Simulation summary

[r2SCAN ΔSCF] InGaZnO₄ with an amorphous structure, O atom (neighbours Ga at 1.88 Å (which has 4 O), Zn at 1.99 Å (4 O), Zn at 2.11 Å (4 O), In at 2.26 Å (5 O); 1.75 Å from the defect) at an O vacancy (charge +2; the missing O was bonded to 1 In and 2 Zn; nearest metals In at 2.2 Å, Zn at 2.4 Å, Zn at 2.5 Å, Ga at 2.7 Å and Ga at 2.8 Å) (remark: not checked against measurements; a learned potential made the glass; without the cell's charged background, about 0.2 eV higher per unit of positive charge): O 1s XPS binding energy shift vs. the mean over O atoms in the defect-free film = 0.77 eV